With r2SCAN, we obtain for Sr$_3$In$_4$Ga$_2$ (No. 12) (remark: metallic, and in good metals electrons carry most of the heat) a B/G ratio of 1.48, a longitudinal sound velocity v$_L$ of 3.67 km s⁻¹, a transverse acoustic velocity of 2.19 km s⁻¹, an average speed of sound of 2.42 km s⁻¹, a Debye temperature T$_D$ of 235 K and a glass limit of κ$_{lat}$ of 0.48 W/m·K.
Calculations on La9CSb5O4 (P4/n) with r²SCAN+rVV10 (remark: metallic, and in good metals electrons carry most of the heat) yield a B/G ratio of 2.10, a longitudinal sound velocity v$_L$ of 4.23 km s⁻¹, a transverse acoustic velocity of 2.28 km s⁻¹, an average speed of sound of 2.55 km s⁻¹, a Debye temperature T$_D$ of 252 K and a glass limit of κ$_{lat}$ of 0.54 W/m·K.
With r2SCAN, we obtain for BaMg2Al2 (I4/mmm) (remark: metallic, and in good metals electrons carry most of the heat) a B/G ratio of 1.37, a longitudinal sound velocity v$_L$ of 5.18 km s⁻¹, a transverse acoustic velocity of 3.15 km s⁻¹, an average speed of sound of 3.48 km s⁻¹, a Debye temperature T$_D$ of 343 K and a glass limit of κ$_{lat}$ of 0.70 W/m·K.
Calculations on YMgCo$_2$Ni$_2$ (No. 44) with r2SCAN (remark: metallic, and in good metals electrons carry most of the heat) yield a B/G ratio of 2.49, a longitudinal sound velocity v$_L$ of 5.26 km s⁻¹, a transverse acoustic velocity of 2.69 km s⁻¹, an average speed of sound of 3.02 km s⁻¹, a Debye temperature T$_D$ of 370 K and a glass limit of κ$_{lat}$ of 1.0 W/m·K.